Simulation summary

CoAl$_{12}$ (Im-3) by PBEsol → B$_{0}$ 94 GPa
La2Co2GeSi (P4mm) by MACE-MPA-0 (machine-learned potential) → B$_{0}$ 51 GPa
ScAgCuIn (F-43m) by PBEsol → B$_{0}$ 105 GPa
Ru16SiGe (C2/m) by MACE-MPA-0 (machine-learned potential) → B$_{0}$ 260 GPa
PtAg$_{2}$Cu$_{3}$ (R3m) by PET-OMat-S (machine-learned potential) → B$_{0}$ 133 GPa
GaB$_{2}$P$_{2}$Sb (P3m1) by PET-MAD-S 1.6 (machine-learned potential) → B$_{0}$ 108 GPa
CoNiCu2 (R-3m) by MACE-MPA-0 (machine-learned potential) → B$_{0}$ 165 GPa
Hg$_{4}$TeSO$_{8}$ (P2) by MACE-MPA-0+D3(BJ) (machine-learned potential) → B$_{0}$ 37 GPa
KTlSe2 (I4/mcm) by PET-MAD-S 1.6 (machine-learned potential) → B$_{0}$ 21 GPa
2H-barium nickelate by HSE06 → B$_{0}$ 97 GPa
AgPt$_{3}$Au$_{4}$Al$_{8}$ (P1) by PET-OMat-S (machine-learned potential) → B$_{0}$ 110 GPa
Ta$_{3}$TiCu$_{3}$ (P-6m2) by r²SCAN → B$_{0}$ 184 GPa
Pb$_{6}$SnS$_{7}$ (R-3) by PBEsol → B$_{0}$ 60 GPa
Ca$_{3}$Sn (P6$_{3}$/m) by PBEsol → B$_{0}$ 27 GPa
Ca2ZnO3 (Cmc21) by PBEsol → B$_{0}$ 100 GPa
MgCu$_{2}$SiS$_{2}$Se$_{2}$ (Fmm2) by PBEsol → B$_{0}$ 76 GPa
CsCrTe$_{2}$ (C2/m) by MACE-MPA-0 (machine-learned potential) → B$_{0}$ 34 GPa
Sc$_{3}$Hf$_{5}$N$_{8}$ (R-3m) by SevenNet-0 (machine-learned potential) → B$_{0}$ 242 GPa
Ti$_{2}$PtSiGe (Pmc2$_{1}$) by PBEsol → B$_{0}$ 172 GPa
La4PtNi2Pd (Pmm2) by PET-OMat-S (machine-learned potential) → B$_{0}$ 64 GPa
InGa$_{3}$N$_{2}$As$_{2}$ (R3m) by r²SCAN → B$_{0}$ 91 GPa
U$_{3}$RuRh$_{2}$Sn$_{3}$ (P-6) by PET-OMat-S (machine-learned potential) → B$_{0}$ 124 GPa
Ti$_{2}$Ag$_{5}$ (I4/mmm) by SevenNet-0 (machine-learned potential) → B$_{0}$ 95 GPa
SnGe$_{4}$ (I4$_{1}$/a) by SevenNet-l3i5 (machine-learned potential) → B$_{0}$ 55 GPa